Calculated properties

compound & space group & method & ΔEf [eV atom⁻¹] \\
\hline
Zr4Mo3 & P6/mmm & r2SCAN meta-GGA & -0.04 \\